Calculated properties

We ran PBEsol on a slab model of the (010) surface of FeMn5 (thickness ≈ 11 Å, V substituted for the outermost Mn) and found that its average nearest-neighbor distance is 2.386 Å, its thickness d from the bottommost to the topmost atom is 8.814 Å and its distance from a substituted site to the nearest host atom in the film is 2.529 Å.

When the CuPdHf4 (110) surface (P4/mmm) (4.5 Å thick) is calculated with r2SCAN, the average nearest-neighbor distance is 2.627 Å, the slab thickness between the outermost nuclei is 2.144 Å and the smallest interatomic separation is 2.561 Å.

We ran r2SCAN on the NiHfGe (010) surface (Pnma) (7.7 Å thick) and found that its average nearest-neighbor distance is 2.435 Å, its slab thickness between the outermost nuclei is 6.209 Å and its smallest interatomic separation is 2.328 Å.

When the HgAg2GeSe2Te2 (110) surface (Fmm2) (9.2 Å thick) is calculated with r2SCAN, the average nearest-neighbor distance is 2.526 Å, the slab thickness between the outermost nuclei is 9.858 Å and the smallest interatomic separation is 2.339 Å.

We ran r2SCAN on the CoB (110) surface (I41/amd) (6.2 Å thick) and found that its average nearest-neighbor distance is 1.903 Å, its slab thickness between the outermost nuclei is 4.989 Å and its smallest interatomic separation is 1.763 Å.

We ran r2SCAN on the AlZn3Ag3 (0001) surface (P63/m) (8.9 Å thick) and found that its average nearest-neighbor distance is 2.737 Å, its slab thickness between the outermost nuclei is 6.844 Å and its smallest interatomic separation is 2.716 Å.

When a slab model of the (110) surface of Sc3BC3 (~12 Å thick, indexed on the ordered crystal's axes, outermost Sc replaced by Zr) is calculated with PBEsol, the average nearest-neighbor distance is 1.897 Å, the thickness d from the bottommost to the topmost atom is 9.514 Å and the distance from a substituted site to the nearest host atom in the film is 2.171 Å.

When the SnIn4Te5 (110) surface (I4/mmm) (12.4 Å thick) is calculated with r2SCAN, the average nearest-neighbor distance is 3.039 Å, the slab thickness between the outermost nuclei is 9.861 Å and the smallest interatomic separation is 2.977 Å.

When the C14 Cr2Nb (10-10) surface (8.4 Å thick) is calculated with r2SCAN, the average nearest-neighbor distance is 2.425 Å, the slab thickness between the outermost nuclei is 6.806 Å and the smallest interatomic separation is 2.169 Å.

We ran r2SCAN on the InPt2Mg (100) surface (I4/mmm) (8.3 Å thick) and found that its average nearest-neighbor distance is 2.712 Å, its slab thickness between the outermost nuclei is 7.045 Å and its smallest interatomic separation is 2.601 Å.

When the MgSbSe2I (010) surface (C2/m) (8.1 Å thick) is calculated with HSE06, the average nearest-neighbor distance is 2.632 Å, the slab thickness between the outermost nuclei is 6.682 Å and the smallest interatomic separation is 2.563 Å.

We ran r2SCAN on the (010) surface of TlNi3O6 (C2/m) (4.2 Å film) and found that its average nearest-neighbor distance is 1.890 Å, its slab thickness between the outermost nuclei is 2.647 Å and its smallest interatomic separation is 1.762 Å.

We ran r2SCAN on the Zn5Rh6B (001) surface (Immm) (12.2 Å thick) and found that its average nearest-neighbor distance is 2.425 Å, its slab thickness between the outermost nuclei is 10.79 Å and its smallest interatomic separation is 2.227 Å.

When the MoTa3 (110) surface (Fm-3m) (9.2 Å thick) is calculated with r2SCAN, the average nearest-neighbor distance is 2.724 Å, the slab thickness between the outermost nuclei is 6.902 Å and the smallest interatomic separation is 2.699 Å.

When the GaAu (100) surface (Pnma) (12.1 Å thick) is calculated with r2SCAN, the average nearest-neighbor distance is 2.600 Å, the slab thickness between the outermost nuclei is 11.20 Å and the smallest interatomic separation is 2.576 Å.

When the Pd2Mg5Sr (010) surface (Immm) (4.1 Å thick) is calculated with r2SCAN, the average nearest-neighbor distance is 2.749 Å, the slab thickness between the outermost nuclei is 2.870 Å and the smallest interatomic separation is 2.592 Å.

When the Mo2Nb (001) surface (I4/mmm) (9.5 Å thick) is calculated with r2SCAN, the average nearest-neighbor distance is 2.670 Å, the slab thickness between the outermost nuclei is 7.658 Å and the smallest interatomic separation is 2.654 Å.

When the Al2Ga3As2Sb3 (100) surface (I-4m2) (6.3 Å thick) is calculated with HSE06, the average nearest-neighbor distance is 2.540 Å and the smallest interatomic separation is 2.448 Å.

We ran PBEsol on the (110) surface of Hf3Zr2CN4 (I4mm) (6.8 Å film) and found that its average nearest-neighbor distance is 2.197 Å, its slab thickness between the outermost nuclei is 4.784 Å and its smallest interatomic separation is 2.111 Å.

When the PtCaAs (110) surface (Pmc21) (7.8 Å thick) is calculated with r2SCAN, the average nearest-neighbor distance is 2.550 Å, the slab thickness between the outermost nuclei is 6.428 Å and the smallest interatomic separation is 2.347 Å.

When the Au6RhZr2 (001) surface (C2/m) (18.7 Å thick) is calculated with r2SCAN, the average nearest-neighbor distance is 2.796 Å, the slab thickness between the outermost nuclei is 17.14 Å and the smallest interatomic separation is 2.636 Å.

When the VPbO3Cl (001) surface (Pnma) (3.6 Å thick) is calculated with r2SCAN, the average nearest-neighbor distance is 2.013 Å, the slab thickness between the outermost nuclei is 4.119 Å and the smallest interatomic separation is 1.577 Å.

We ran r2SCAN on the Nb2TiN3 (11-20) surface (P-6m2) (8.7 Å thick) and found that its average nearest-neighbor distance is 2.102 Å, its slab thickness between the outermost nuclei is 7.194 Å and its smallest interatomic separation is 1.955 Å.

We ran PBEsol on the (100) surface of NiAgCu5 (I4mm) (5.3 Å film) and found that its average nearest-neighbor distance is 2.433 Å, its slab thickness between the outermost nuclei is 4.246 Å and its smallest interatomic separation is 2.288 Å.

When a slab model of the (001) surface of Al2AuZr (~13 Å thick, indexed on the ordered crystal's axes, outermost Al replaced by Ga) is calculated with PBEsol, the average nearest-neighbor distance is 2.638 Å, the thickness d from the bottommost to the topmost atom is 12.49 Å and the distance from a substituted site to the nearest host atom in the film is 2.574 Å.

When a 2D form of GaAl3In4S6Se2 is calculated with r2SCAN, the average nearest-neighbor distance is 2.361 Å, the thickness d from the bottommost to the topmost atom is 5.052 Å, the a-axis lattice constant is 7.517 Å, the lattice parameter b is 13.06 Å, the mean interatomic distance between gallium and its 4 nearest neighbouring atoms is 2.417 Å and the mean interatomic distance between aluminum and its 4 nearest neighbouring atoms is 2.428 Å.

When the TlNi2Se2 (101) surface (I4/mmm) (3.7 Å thick) is calculated with PBEsol, the average nearest-neighbor distance is 2.435 Å, the slab thickness between the outermost nuclei is 2.679 Å and the smallest interatomic separation is 2.204 Å.

We ran r2SCAN on the Ir2LaGe2 (100) surface (P4/nmm) (8.5 Å thick) and found that its average nearest-neighbor distance is 2.585 Å, its slab thickness between the outermost nuclei is 6.724 Å and its smallest interatomic separation is 2.421 Å.

We ran r2SCAN on the IrPTe (010) surface (Pmn21) (14.7 Å thick) and found that its average nearest-neighbor distance is 2.425 Å, its slab thickness between the outermost nuclei is 14.39 Å and its smallest interatomic separation is 2.293 Å.

We ran r²SCAN+D3(BJ) on a 2D form of ordered MoSe0.5Te1.5 (Pm) (2L) and found that its average nearest-neighbor distance is 2.642 Å, its thickness d from the bottommost to the topmost atom is 10.90 Å and its mean interlayer spacing ⟨d⟩ is 7.013 Å.

We ran r2SCAN on the Al5Co2Ta (100) surface (I4/mmm) (9.7 Å thick) and found that its average nearest-neighbor distance is 2.469 Å, its slab thickness between the outermost nuclei is 7.916 Å and its smallest interatomic separation is 2.361 Å.

When the VTaSi (100) surface (P4/nmm) (15.8 Å thick) is calculated with r2SCAN, the average nearest-neighbor distance is 2.527 Å, the slab thickness between the outermost nuclei is 14.37 Å and the smallest interatomic separation is 2.472 Å.